DFT results

At the MS-PBEl level, Al incorporated on the Zn sublattice (site 2 of 2) in MgHgZn2Te4 (R3m) (1 in 8) (remark: doubtful: it includes the strain energy of another functional's geometry) shows an energy of substitution of 0.76 eV.

At the r²SCAN+D3(BJ) level, a sheet of TiSn2S6 (P-31m) (2 layers) shows an E_vac − E_VBM of 7.08 eV.

At the HSE06 hybrid DFT level, FeMnAl2 (P4/mmm) shows a mean density of states in a window of roughly ±0.4 eV centred on EF of 0.340 states/eV per atom, a spin polarisation in the vicinity of the Fermi level of -25.52 % and a maximum spin magnetic moment on a single atom of 3.570 μ_B.

At the r2SCAN meta-GGA level, Ca3Mg2Ga4 (C2/m) shows a Debye temperature from elastic wave velocities of 331.7 K.

At the r2SCAN meta-GGA level, Zn substituting for Fe in Nb2V3Fe (R-3m) (1 in 4) shows a unit cell dimension a of 5.001 angstrom, a c-axis lattice parameter of 12.16 angstrom, a mean distance between the dopant and its 6 nearest neighbours of 2.567 angstrom and a change in cell volume per atom of 1.057 %.

According to HSE06 hybrid DFT, the (100) face of AlSiP3 (Pnma) (8.8 Å film) (remark: doubtful: the cells may differ in a second way, such as a distortion that only some of them made, so their differences needn't come from the stated change) has a calculated lowest direct band-gap energy E_dir of 1.321 eV.

According to rev-vdW-DF2, Ti3Br2Cl4 (P1) (remark: doubtful: it relaxed to a cell whose proportions differ from the given one's by over 8%) has a mean atomic volume of 20.3 Å³/atom.

According to r2SCAN meta-GGA, Ge9C (Cm) has a mean density of states in a window of roughly ±0.2 eV centred on EF of 0.044 states/eV per atom.

At the r2SCAN meta-GGA level, the (0001) face of copper diselenide (CuSe2) (P6_3/mmc) (9.7 Å film) shows an E_vac − EF of 6.29 eV.

At the DFT (PBEsol) level, neutral Cr on the Nb site in Nb2MoCrN4 (C2/m) (32-atom cell) shows a mean density of states in a window of roughly ±0.4 eV centred on EF of 0.357 states/eV per atom, a spin polarisation in the vicinity of the Fermi level of 1.33 %, a total magnetization of the cell of 0.137 μ_B and a maximum spin magnetic moment on a single atom of 1.883 μ_B.

According to HSE06 hybrid DFT, Sr2Ir2CuSi3 (Amm2) has a mean density of states in a window of roughly ±0.2 eV centred on EF of 0.329 states/eV per atom.

According to HSE06 hybrid DFT, neutral Ti on the Ge site in Ti3Mo3Ge2Si (P31m) (27-atom cell) has a mean density of states in a window of roughly ±0.4 eV centred on EF of 0.550 states/eV per atom.

At the r2SCAN meta-GGA level, As incorporated on the S sublattice (site 3 of 3) in Ag2GaS3 (Cc) (1 in 24) shows a mean density of states in a window of roughly ±0.4 eV centred on EF of 0.520 states/eV per atom.

According to TASK, AuO (I4_1/a) has a calculated largest eigenvalue gap in the neighborhood of the Fermi level of 0.652 eV and a calculated gap between the highest occupied and lowest unoccupied levels of 0.652 eV.

At the DFT (PBEsol) level, a neutral vacant Se site (site 3 of 3) in Ge2SSe (P3m1) (48-atom cell, from the pure elements) shows an energy of formation of 2.36 eV.

At the DFT (PBEsol) level, NaLa2TlSe2S2 (P2/m) shows a ΔEf of -1.60 eV per atom.